DFT results

- cubic Ir2ZrMg [No. 225]: LDA net magnetic moment μ 0.00 Bohr magnetons per atom
- tetragonal TaBa2S4 [No. 139]: r²SCAN+rVV10 minimum plasma energy ħω_p over all directions 1.95 eV, ħω_p (largest principal component) 3.03 eV, root-mean-square Fermi speed ⟨v_F²⟩^(1/2) 3.94 10⁵ m/s, resistivity × mean free path (ρλ) 29.9 10⁻¹⁶ Ω m², resistivity–mean free path product along the most favorable axis 27.0 10⁻¹⁶ Ω m², ρ0λ along the worst transport axis 38.0 10⁻¹⁶ Ω m²
- tetragonal BeNa2SiSe4 [No. 121]: r²SCAN mass density 3.86 g cm⁻³, E_coh per atom 3.54 eV per atom
- tetragonal Au2CaGe2 [No. 139]: r²SCAN mass density 9.41 g cm⁻³, decomposition energy (negative if stable) 39 meV/atom, E_coh per atom 3.79 eV per atom, DOS(EF) 0.28 per eV per atom; vs experimental value: density 9.58 g/cm³ (ThCr2Si2 type, X-ray density, X-ray diffraction)